First-principles data

α-cristobalite SiO2(101) with 4.9 single silanols per nm², gain peak (mostly the antisymmetric C-H stretch of CH3 bonded to C) in the infrared difference spectrum (after less before, reacting groups only, field normal to the surface, 20 cm-1 line width) of the step O-H* + Hf(NEt2)4 → O-Hf(NEt2)3* + HNEt2, 1.6 nm² cell; r2SCAN+rVV10 (remark: not checked against measurements; the product may have lower forms); IR intensity increase ΔI per cell, as one line of the same peak height: 48 km/mol